1. t-HfO2 (P42/nmc) co-doped on the anion sublattice with 3.12% N and 3.12% F, Hf32O60N2F2 supercell, zero stress: HSE06 on r2SCAN+rVV10 geometries (remark: the same calculation in r2SCAN+rVV10 missed its lab check; the tetragonal cell is distorted, and is tetragonal only on average) energy difference from the polar Pca2_1 phase, E − E(Pca2_1) 60.6 meV per formula unit
2. trigonal Te, platinum interstitial: r2SCAN+rVV10 with HSE06 band edges (remark: a lower state may be missing; a further charge may be stable; this method missed its lab check) sole stable charge state 0.00 e
3. one monolayer of Pb2SeTe in the SnS structure type, oriented with Pb,Se above and Pb,Te below, initialized with a polar distortion and relaxed: r2SCAN+rVV10 (remark: not checked against measurements) effective charge from the dipole moment per metal atom divided by its polar displacement 4.7 e
4. H-covered Si(001)-2×1, reaction GeH3SiH3(g) + H* → GeH3* + SiH4(g) (exchange with a surface group; the molecule's Ge atom gives one of its own H atoms to the leaving group, and takes the surface's) at a surface Ge atom next to Si, 2.36 nm² cell: transition-state theory on rev-vdW-DF2//r2SCAN+rVV10 (remark: not checked against measurements) lg(r/s⁻¹) per vacant site for reaction from the gas phase at 400 °C and 1 Torr -5.3, lg(r/s⁻¹) per vacant site for reaction from the gas phase at 600 °C and 1 Torr -3.3, lg(r/s⁻¹) per vacant site for reaction from the gas phase at 800 °C and 1 Torr -2.0, lg(r/s⁻¹) per vacant site for reaction from the gas phase at 1000 °C and 1 Torr -1.1, lg(k/s⁻¹) for passage over the barrier from the adsorbed state at 400 °C 3.3, lg(k/s⁻¹) for passage over the barrier from the adsorbed state at 600 °C 5.7
5. Hf(NEtMe)4 adsorbed on GaN(0001), with OH on three in four of the top Ga atoms and H2O on the rest, coverage 0.95 per nm², intact: HSE06-D3//r2SCAN+rVV10 (remark: not checked against measurements; the slab has an unscreened polarization field; the surface is metastable, as it has a lower form) binding energy to the surface (negative if bound) -0.88 eV
6. splitting of surface-bound Al(N(CH3)2) into Al and N(CH3)2 adsorbates on a NiAl(100) slab terminated by a layer of aluminum: rev-vdW-DF2 (remark: this method puts whole depositions too far uphill) reaction energy relative to isolated adsorbed species, without coadsorbate interactions -0.43 eV
7. sphalerite-type AlN with Be and Hf occupying 8.33% and 8.33% of the cation sublattice, respectively, fully relaxed Al40Be4Hf4N48 supercell, one special quasi-random structure: DFT (PBEsol) (remark: not checked against measurements) a-axis lattice parameter 4.394 Å
8. anatase TiO2 (I41/amd) doped with Ta on 1.56% of the Ti sites (4.6×10²⁰ cm⁻³), periodically doped with neutral impurities, r2SCAN cell parameters from before doping, excluding SOC: LAK on r2SCAN geometries (remark: the same calculation in HSE06 missed its lab check) electron optical mass parallel to c for the rigid-band host at equal carrier concentration 5.13 mₑ, basal-plane (⊥ c) electron conductivity mass of the pristine host under equivalent rigid-band n-type doping 0.563 mₑ
9. amorphous In-Ga-Zn oxide (In:Ga:Zn = 1:2:1), O atom (bonded to 2 Ga and 1 Zn; to 1 In, 2 Ga and 1 Zn without the defect; 2.82 Å from the defect) at an O vacancy holding one H (charge +1; as H on metal; the missing O was bonded to 1 In and 2 Ga; nearest metals Ga at 1.8 Å, Ga at 2.2 Å, In at 3.3 Å, In at 3.4 Å and Ga at 3.5 Å): DFT (r2SCAN) (remark: such values missed their lab check; a learned potential made the glass) ¹⁷O QCC (C_Q) 3.52 MHz, electric field gradient asymmetry parameter 0.20
10. wurtzite AlN, calcium substituting for aluminum complexed with germanium substituting for aluminum, charge -1, spin 1/2, about C1 symmetry, nucleus: Al with 4 N at 1.83 to 1.90 Å, 3.27 Å from the atom with the most spin: hybrid DFT (HSE06) (remark: this charge is never the stable one) ²⁷Al C_Q -4.23 MHz, asymmetry parameter η 0.24, site spin magnetisation (Voronoi-cell integration) 0.016 electrons, integrated s spin density inside the atomic PAW sphere 0.003 electrons, local p-channel spin population (PAW-sphere projection) 0.005 electrons, integrated d spin density inside the atomic PAW sphere 0.002 electrons
11. rhombohedral LaAlO3, cobalt interstitial: r2SCAN with HSE06 band edges (remark: a lower state may be missing; less sure for a partly filled d or f shell; r2SCAN misplaces the host's 4f levels; the host's gap may be too narrow) E(3+/2+) - E_VBM 1.06 eV, E_CBM - E(3+/2+) 4.26 eV, E(2+/+) - E_VBM 2.02 eV, E_CBM - E(2+/+) 3.30 eV, E(+/0) - E_VBM 4.11 eV, E_CBM - E(+/0) 1.21 eV
12. a single In adatom on bare wurtzite ZnO(10-10): rev-vdW-DF2 (remark: the same calculation in r2SCAN+rVV10 missed its lab check on metal adatoms) E_ads (vs. isolated atom, negative = bound) -2.413 eV
13. amorphous In-Ga-O with In:Ga = 1:2, Ga atom (bonded to 4 O; 3.32 Å from the defect) at an O vacancy holding two H (charge +2; as one H on metal and a hydroxyl; the missing O was bonded to 3 Ga; nearest metals Ga at 1.8 Å, Ga at 2.3 Å, Ga at 2.7 Å, Ga at 3.0 Å and Ga at 3.0 Å): HSE06 on r2SCAN geometries (remark: such values missed their lab check; a learned potential made the glass) ⁷¹Ga quadrupole coupling C_Q (eQV_zz/h) -13.9 MHz
14. lone vanadium atom on a free-standing one-layer 1T-SnS2 membrane with two S vacancies, one in each face and as near each other as possible: rev-vdW-DF2 on r2SCAN+rVV10 geometries (remark: not checked against measurements; may not be converged; assumes that the spin changes freely; a lower state that displaces an atom of the sheet isn't counted) ΔE‡ for passage through the sheet from the most stable site 1.40 eV
15. monoclinic Ga2O3, beryllium substituting for gallium complexed with chlorine substituting for oxygen, charge +1, spin 1/2, on the Ga site with 4 O at a mean 1.84 Å and the O site with 3 Ga at a mean 1.91 Å, about C1 symmetry, nucleus: Be with 3 O at 1.57 to 1.68 Å and 1 Cl at 2.15 Å, part of the defect, 1.68 Å from the atom with the most spin: hybrid DFT (HSE06) local p-channel spin population (PAW-sphere projection) -0.006 electrons
16. baddeleyite (ZrO2), yttrium substituting for zirconium complexed with a missing oxygen atom, charge -1, on the O site with 3 Zr at 2.05 to 2.16 Å, atom: Zr with 6 O at 2.05 to 2.31 Å, 2.0 Å from the defect: r2SCAN ΔSCF (remark: such values missed their lab check, which had only other elements) binding-energy shift of the Zr 3d photoemission peak from its position in the defect-free material -1.30 eV, initial-state Zr 3d binding-energy shift with respect to the pristine crystal -0.56 eV, final-state contribution to the Zr 3d core-level shift relative to the perfect crystal -0.74 eV
17. surface step Mo(CH3NCH2)* → Mo* + CH3NCH2* on the Si-terminated (110) facet of Mo3Si at 17.7 Si/nm² precoverage, lateral cell area: 1.35 nm²: RPBE//rev-vdW-DF2 (remark: the surface itself rearranges; an adsorbed state may be short-lived; the barrier may be too high, as the path starts above the reactants' lowest state; the search may have missed a lower arrangement of the layer; only an estimate, as no saddle converged) E_a of the reverse step, with the products adsorbed apart as the reference 1.52 eV
18. SiH3 adsorbed on Ru/Si-terminated CsCl-type RuSi(110) precovered with 2.1 tmm per nm², 0.97 nm² cell, tmm: trimethylenemethane: rev-vdW-DF2 shortest adsorbate-to-substrate Si–Ru bond distance 2.39 Å, shortest adsorbate-to-substrate H–Ru bond distance 1.72 Å, largest Si-H bond length inside the adsorbate 1.76 Å
19. 4H-SiC, aluminum substituting for silicon complexed with boron substituting for carbon, 4H polytype, charge +1, spin 1/2, on the hexagonal site of Si and the quasi-cubic site of C, about Cs symmetry, nucleus: C with 4 Si at 1.89 to 1.91 Å, 2.85 Å from the atom with the most spin, mean of 2 alike: PBEsol on HSE06 geometries (remark: this charge is never the stable one; probably depends on the cell's size) ¹³C Fermi contact term a 3.94 MHz, axial component b of the carbon-13 hyperfine tensor (A∥ = a + 2b) 3.06 MHz, site spin magnetisation (Voronoi-cell integration) 0.028 electrons
20. gas-phase ligand-exchange reaction SnH3(CH3) + AlH3 → SnH4 + AlH2(CH3): CCSD(T)//ωB97X-D3(BJ) (remark: not checked against measurements; its basis overbinds saddles with such heavy atoms, so the barrier is probably too low) singlet TS enthalpy relative to isolated reactants (T = 298 K) 43.7 kJ/mol
21. pristine (111) facet of Ir, ordered monolayer of the alkyne C6H10 (R-C≡CH → RCC* + ½ H2, R = butyl), packing density 4.49 molecules/nm², 2 per supercell: rev-vdW-DF2 (remark: not checked against measurements; a thicker slab probably binds a little more strongly) ΔE_rxn per molecule (vs uncoated surface + gas, negative if favourable) -1.84 eV, reaction energy per unit area relative to the uncoated surface and gas-phase molecules (negative = favorable) -8.2 eV/nm²
22. Sn at the coincidence interface of Ru(0001) with Si-terminated 3C-SiC(111), one solute atom per 0.76 nm², matched at 4:3 surface cells, rotated by 30°, SiC strained by 1.4% and 1.4%: DFT (r2SCAN) (remark: not checked against measurements; an idealized interface, with no sites tried inside the SiC) ΔE_seg (free surface) for a solute moving from a bulk Ru substitutional site onto the Ru fracture surface, negative if bound -2.47 eV
23. ferroelectric SrBi2Ta2O9, magnesium interstitial, chemical potentials referenced to the elemental phases: hybrid DFT (HSE06) (remark: a lower state may be missing; not checked against measurements) formation energy ΔE_f with the Fermi level at the center of the bandgap -2.87 eV, most stable charge state with the Fermi level at midgap 2 e, E_f(q = +2, E_F = E_VBM) -6.63 eV, E_f(q = 0, E_F = E_VBM) 0.59 eV
24. aqueous cleavage of the Si-H bond of SiH(CH3)2-H (a cluster model of hydrogen-rich SiC or SiCO) by water, direct mechanism in pure water, no adduct, 3 extra explicit H2O: LC-ωPBE-D3(BJ)/SMD//B3LYP-D4 (remark: this method missed its lab check) G_rel of the reactant complex (RC) at 25 °C, with the infinitely separated reactants set to zero 21.3 kJ/mol, activation free energy ΔG‡ for Si–H scission with Si–O bond formation and 4 H transfers at 25 °C (referenced to infinitely separated reactants) 147.3 kJ/mol, relative free energy of the product complex (PC) at 25 °C, with the sum of the isolated reactants set to zero -52.9 kJ/mol
25. diamond-cubic Ge, substitutional boron complexed with substitutional nitrogen, at the measured lattice, charge 0, C3v symmetry, local vibrational mode: the highest of 3, 2-fold degenerate: RPBE harmonic wavenumber for a supercell of 64 lattice sites with single-k-point sampling 640 cm⁻¹
26. isolated P adatom on clean β-Mo2N(001): r2SCAN+rVV10 (remark: this method missed its lab check on barriers; the slab's magnetism may be an artefact) adatom migration barrier for hopping in the most favorable direction 2.274 eV
27. C in Fd-3m, substitutional beryllium, defect charge +1, spin moment 3 μ_B, concentration 1·10²⁰ cm⁻³, neglecting scattering by free electrons and holes: r2SCAN + T-matrix and Boltzmann transport (remark: this method missed its lab check on dopants that give free carriers; leaves out scattering by the defect's spin or reorientation) average phonon-defect scattering rate at 4 THz 0.26 ns⁻¹, average phonon-defect scattering rate at 6 THz 1.4 ns⁻¹, average phonon-defect scattering rate at 8 THz 4.5 ns⁻¹, average phonon-defect scattering rate at 12 THz 30 ns⁻¹, average phonon-defect scattering rate at 16 THz 170 ns⁻¹, average phonon-defect scattering rate at 24 THz 100 ns⁻¹
28. diffusive transport of titanium along the Σ3[1-10](111) symmetric tilt GB in copper (fcc): RPBE (remark: the same calculation in r2SCAN missed its lab check) total activation energy for diffusion along [1-10] 1.57 eV, total activation energy for diffusion along [11-2] 1.57 eV, minimum activation energy over directions, referenced to bulk diffusion -0.04 eV, activation energy in the easiest direction minus the bulk value, plus the segregation energy -0.04 eV
29. zinc-blende InP in F-43m, P on In's site, charge +1, spin 1/2, about C3v symmetry, nucleus: In with 4 P at 2.55 to 2.57 Å, 2.57 Å from the atom with the most spin, mean of 3 alike: PBEsol on HSE06 geometries (remark: its structure isn't quite that of the measured centre; rough, as it's sensitive to the k-mesh; the isotropic part lacks core polarization) Fermi contact hyperfine parameter a of ¹¹⁵In 17.7 MHz, ¹¹⁵In anisotropic HF coupling A_aniso (A∥ = A_iso + 2A_aniso) 4.61 MHz
30. gaseous TiCl4(py), name: tetrachloro(pyridine)titanium: PBE0-D3(BJ)//ωB97X-D3(BJ) (remark: not checked against measurements) vertical ionisation energy (VIE) 9.82 eV, IE_ad 9.18 eV, vertical EA 2.04 eV, adiabatic electron affinity (AEA) 2.52 eV, vertical detachment energy of the anion 2.89 eV
31. zinc blende GaN with Be on 8.33% of the cation sites and Ge on 8.33% of the cation sites, stress-free, one quasi-random Ga40Be4Ge4N48 cell: HSE06 on r2SCAN+rVV10 geometries (remark: not checked against measurements) valence band edge relative to the wurtzite VBM, with levels aligned at the anions -0.15 eV, CBM offset from the wurtzite phase with alignment at the anions -0.09 eV
32. α-cristobalite SiO2(101) with 4.9 single silanols per nm², band of the Si-O stretch of OH bonded to Ru and Si (mixed with the bend of CH bonded to two C and Ru; one mode per cell) at the reacting site before the step O-Ru(C5H5)* + H2O + H2O → O-Ru(OH)* + CpH + H2O (earlier: RuCp2 binds at O-H and loses Cp as CpH), 1.6 nm² cell: r2SCAN+rVV10 ⟨d⟩ of the stretching bonds 1.660 Å, Cartesian interatomic force constant along the bond 21.0 eV/Å², proportion of the band due to the named motion 45 %